First-principles data

Task: estimate the PET-OMat-S (machine-learned potential) result for monoclinic CoNiAu₂Sn₄ in #10.
Answer: mean atomic volume 20.0 Å3/atom

Q: What does DFT (PBEsol) give for Cs₂AgInCl₆ double perovskite in #225 (+4.5% biaxial strain in the (001) plane)?
A: The ρ_calc is 3.937 g/cm^3, the mean NN distance is 2.745 Å, the min. Cs–1NN distance is 3.702 Å, the longest Cs–neighbour distance in the first coordination sphere is 3.837 Å and the ε_⊥ (normal to the (001) plane) is -3.232 %.

Q: What does DFT-LDA give for a sheet of MoS2 (+0.5% uniaxial strain along a shortest lattice vector) (remark: without LO-TO splitting)?
A: The highest-frequency Γ mode without LO–TO splitting is 478 cm-1.

Task: estimate the DFT-LDA result for MnFe2Pd4Ni5 in Pmm2 (+2.4% biaxial strain in the (100) plane).
Answer: net spin moment 1.17 μB per atom